Pt2HfGe [Cmcm]
functional: r²SCAN
EFG asymmetry (Ge): 0.63